DFT results

When a Mo(Sn) center in cassiterite (SnO2) is calculated with DFT-HSE06 (remark: a further charge may be stable), the max. stable charge state q is 2 e and the minimum stable charge state is 0.00 e.
We ran HSE06-D3(BJ)//r²SCAN+rVV10 with a ωB97M-V cluster correction on the etch step (*Si)2(*SiH)Si(NH2) + H2O(g) → (*Si)2Si(NH2)(OH) + *SiH2 (H2O breaking the Si-Si dimer bond) on Si(100)-(2×1), with one H on each dimer atom (1.18 nm² cell) (remark: not checked against measurements) and found that its binding energy of the reactant to the surface (negative if bound) is -0.30 eV and its ΔE (separated reactants → product) is -1.12 eV.
We ran TASK on r²SCAN geometries on a 3C-SiC crystal (F-43m) with 1.8×10²¹ tin atoms per cubic centimeter incorporated on 3.7% of its carbon sites (neutral dopants in a periodic supercell, undoped r2SCAN lattice parameters, without SOC) (remark: not checked against measurements; the valence band edge is ill-defined) and found that its calculated mean energy of the Sn p level in the gap (above the valence band edge) is 0.90 eV, its calculated bottom of the Sn p level in the gap (above the valence band edge) is -0.14 eV, its calculated top of the Sn p level in the gap (above the valence band edge) is 1.58 eV, its fractional occupation of the Sn p impurity level within the gap is 100 % and its share on Sn of the Sn p level in the gap is 34 %.
When Si–Si bond scission by HF2⁻ in water for the silicon model cluster Si(SiH3)2(OH)–SiH3 (1 further explicit water, etchant at 1 mol/L, associative path) is calculated with PBE0-D3(BJ)/SMD//B3LYP-D4 (remark: this method missed its lab check; the change with temperature is unreliable; rough, as its top isn't a saddle; with so few waters the separated reactants lie too high, so the etchant seems too reactive), the log10 of the per-bond transition state theory rate in s⁻¹ at 80 °C in 1 M etchant is -0.8.
We ran r²SCAN+rVV10 on NF3/hydroxylated m-ZrO2(-111), bridging OH density 4.5 nm⁻² (non-dissociative adsorption, θ = 0.75 nm⁻²) (remark: at best metastable, as a reacted form is lower in r2SCAN+rVV10) and found that its adsorbate net charge from Bader analysis is -0.02 e and its adsorption-induced change in vacuum level, ΔE_vac is -0.06 eV.
When a freestanding (010)-oriented monoclinic HfO2 (P21/c) thin film with a thickness of 6 cation layers (biaxial strain ε = -1.5%, bare surfaces) is calculated with r²SCAN+rVV10 (remark: not checked against measurements; the k-mesh can miss a band edge), the energy from the valence band maximum to the vacuum level (average of both surfaces) is 8.47 eV, the E_vac − E_CBM averaged over both faces is 4.06 eV and the calculated band gap Eg (counting any surface states) is 4.41 eV.
When Cu on Si's site in zinc-blende SiGe (space group F-43m) (an ordered alloy, charge -2, spin 1/2, about Cs symmetry, nucleus: Si with 4 Ge at 2.39 to 2.41 Å, 5.96 Å from the atom with the most spin) is calculated with r²SCAN on HSE06 geometries, the Voronoi spin population of the atom is 0.013 electrons.
When a B(O) center in ZnInGaO4 (space group R3m) (site 3a, first coordination shell 3 × Ga, average site–Ga distance 1.91 Å) is calculated with DFT-HSE06 (remark: a lower state may be missing; an unsure finite-size correction; the host's gap may be too narrow), the charge-state transition level (5+/3+) referenced to the VBM is 1.31 eV and the charge-state transition level (5+/3+) under the CBM is 1.72 eV.
We ran ωB97M-V/C-PCM//B3LYP-D4 on the aqueous-phase H3O⁺-promoted hydrolysis of the Si–N linkage in a Si(OSiH3)(NH2)2-NHSiH3 cluster representing silicon oxynitride (3 additional explicit water molecules, 1 M etchant, associative mechanism) (remark: this method missed its lab check) and found that its Gibbs free energy of the reactant complex relative to the separated reactants at 25 °C is -13.0 kJ/mol, its Gibbs free energy of the first transition state (Si-O bond formation) relative to the separated reactants at 25 °C is 5.4 kJ/mol, its Gibbs free energy at 25 °C of adduct intermediate Int1 referenced to the infinitely separated reactants is -14.8 kJ/mol, its second-intermediate free energy referenced to the free reactants (adduct, 25 °C) is 3.0 kJ/mol, its Gibbs free energy of the third intermediate (adduct) relative to the separated reactants at 25 °C is -59.9 kJ/mol and its Gibbs energy of the Si–O bond-forming transition state TS4 referenced to infinitely separated reactants at 25 °C is -26.4 kJ/mol.
We ran RPBE//rev-vdW-DF2 on the reaction Mo((CH3)3CN)2Cl2* + AlH3* → Mo((CH3)3CN)2Cl* + AlH3Cl* on Mo(110) (remark: this method puts whole depositions too far uphill; a bond is so stretched that an adsorbate may be little more than its pieces) and found that its reaction energy relative to isolated adsorbed species, without coadsorbate interactions is 0.12 eV.
When the 8-formula-unit perovskite BaTiO3 cell containing 2 Y in place of Ti and 1 vacant O site (minimum-energy configuration among those sampled, fully optimized, P1 symmetry, a ≤ b ≤ c in pseudocubic notation) is calculated with PBEsol on r²SCAN+rVV10 geometries (remark: this method missed its lab check), the optical relative permittivity parallel to a is 5.10, the ε^∞_bb is 5.10 and the clamped-ion dielectric constant in the c direction is 4.98.
When wz-AlN with a cation-site Sc concentration of 16.7% ((0001) epitaxial film, -1% biaxial strain, alloy modeled by one Al40Sc8N48 SQS) is calculated with r²SCAN+rVV10 (remark: not checked against measurements), the c-axis longitudinal acoustic velocity with piezoelectric stiffening is 10.11 km s⁻¹.
When the aqueous conversion of [Hf(C6H5O2)(OH)(H2O)5]²⁺ (dodecahedral, singlet, ligand bound by 1 phenolic O and 1 phenolic OH, protonated at coordinated phenolic O) to [Hf(C6H4O2)(H2O)6]²⁺ (dodecahedral, singlet, ligand bound by 2 phenolic O) (balanced by liquid water; ligand, in any protonation state: catecholate) is calculated with ωB97M-V/SMD//B3LYP-D4 with no outer waters (remark: not checked against measurements), the standard ΔG at 25 °C is -9.6 kJ/mol.
We ran transition-state theory on r²SCAN+rVV10 on the etch step (*O)2SiF2 + CF4(g) → (*O)SiF3 + *OCF3 (CF4 breaking the Si-O back bond; once the site has reacted with 1 HF) on α-cristobalite SiO2(101) with 4.9 single silanols per nm² (1.63 nm² cell) (remark: this method missed its lab check on barriers) and found that its base-10 logarithm of the reaction rate in s⁻¹ per unoccupied site, starting from the gaseous reactant at 1 Torr and 25 °C is -47.7, its base-10 logarithm of the reaction rate in s⁻¹ per unoccupied site, starting from the gaseous reactant at 1 Torr and 250 °C is -26.7, its base-10 logarithm of the reaction rate in s⁻¹ per unoccupied site, starting from the gaseous reactant at 1 Torr and 600 °C is -15.3, its log10 of the elementary-step rate constant in s⁻¹ from the adsorbed state at T = 25 °C is -41.3, its log10 of the elementary-step rate constant in s⁻¹ from the adsorbed state at T = 250 °C is -18.9 and its log10 of the elementary-step rate constant in s⁻¹ from the adsorbed state at T = 600 °C is -6.9.
We ran CCSD(T)//ωB97X-D3(BJ) on the gas-phase reaction e + SbH2(SH) → SH⁺ + SbH2 + 2e (remark: not checked against measurements) and found that its thermodynamic threshold energy at 0 K is 12.81 eV.
When an isolated Si⁰–Mn⁰ atom pair (best candidate found for the electronic ground state) is calculated with scalar-relativistic r²SCAN, the highest occupied molecular orbital energy at a separation of 0.15 Å is -4.14 eV, the highest occupied molecular orbital energy at a separation of 0.2 Å is -3.95 eV, the highest occupied molecular orbital energy at a separation of 0.25 Å is -3.40 eV, the highest occupied molecular orbital energy at a separation of 0.3 Å is -5.80 eV, the highest occupied molecular orbital energy at a separation of 0.35 Å is -5.60 eV and the highest occupied molecular orbital energy at a separation of 0.4 Å is -5.45 eV.